crystal, case, method, remark, result
Si-I, "H interstitial defect neighboring a C interstitial defect, charge 0, C1 symmetry, local vibrational mode: the 3rd highest of 7, a bend or wag of H across its bond to C", r²SCAN, -, "mode frequency (harmonic) 960 cm^-1; harmonic mode frequency ω (64-site supercell, Brillouin zone sampled at one point) 944 cm^-1; harmonic vibrational wavenumber after ¹²C → ¹³C isotopic substitution of the defect's C 957 cm^-1"
OH-terminated α-cristobalite SiO2(101) with 4.9 single Si-OH groups per nm², "band of the rock of CH3 bonded to N (the 3rd highest in wavenumber of 4 such; one mode per cell) at the reacting site after the step O-H* + SiMe2(NMe2)2 → O-SiMe2(NMe2)* + HNMe2, lateral cell size 1.6 nm²", rev-vdW-DF2, such values missed their lab check in r2SCAN+rVV10; the product may have lower forms, harmonic normal-mode frequency 1083 cm^-1